According to r2SCAN+U, Fe4Mo3O15 in P3 has an atomic volume of 17 Å³ per atom. At the r²SCAN level, TiNb in P-3c1 shows an atomic volume of 18 Å³ per atom. According to r²SCAN, tetragonal Be4SiO3N2 in I-4m2 has an atomic volume of 7 Å³ per atom. At the r2SCAN+rVV10 level, tetragonal Mg2CoSe3 in P4/nmm shows an atomic volume of 20 Å³ per atom. At the r²SCAN level, tetragonal LaMnNi2 in P-4m2 shows an atomic volume of 18 Å³ per atom. At the r²SCAN level, orthorhombic Hf7Si in Fmmm shows an atomic volume of 21 Å³ per atom. According to r²SCAN, cubic ordered Hf0.5Ti0.5Pd3 in Fm-3m has an atomic volume of 15 Å³ per atom. According to r²SCAN, Hf2Ag3B3 in Cmcm has an atomic volume of 13 Å³ per atom. According to r²SCAN, orthorhombic Cu3MoO3 in Cmmm has an atomic volume of 13 Å³ per atom. At the r2SCAN+rVV10 level, orthorhombic BiGeRuO7 in Cmc21 shows an atomic volume of 13 Å³ per atom. At the GGA-PBEsol level, Nb10V14GaSn7H2 in Cmmm shows an atomic volume of 15 Å³ per atom. According to r²SCAN, monoclinic CaAl2F8 in P21/m has an atomic volume of 11 Å³ per atom. At the r²SCAN level, triclinic TbTiVN4 in P-1 shows an atomic volume of 14 Å³ per atom. At the r²SCAN level, tetragonal TiNi9Si2 in P4/mmm shows an atomic volume of 11 Å³ per atom. At the r2SCAN+rVV10 level, monoclinic Zn3Sb2P4 in P21 shows an atomic volume of 23 Å³ per atom. At the r²SCAN level, Co5NiGe3 in Pnma shows an atomic volume of 11 Å³ per atom. According to r2SCAN+rVV10, monoclinic germanium monoarsenide in C2/m has an atomic volume of 24 Å³ per atom. According to r²SCAN, tetragonal MnAlSi in P4/nmm has an atomic volume of 12 Å³ per atom. According to r2SCAN+rVV10, orthorhombic LaBiRuO5 in Pbcn has an atomic volume of 13 Å³ per atom. According to r²SCAN, orthorhombic MnNi4Al6 in Immm has an atomic volume of 13 Å³ per atom. According to r2SCAN+rVV10, AuTaWTe5 in C2/m has an atomic volume of 27 Å³ per atom. At the r²SCAN level, tetragonal Mn4AlSnGe in I4/mmm shows an atomic volume of 16 Å³ per atom. According to r²SCAN, cubic Mn3WN4 in P-43m has an atomic volume of 12 Å³ per atom. According to r²SCAN, monoclinic InNbO3 in Cc has an atomic volume of 15 Å³ per atom.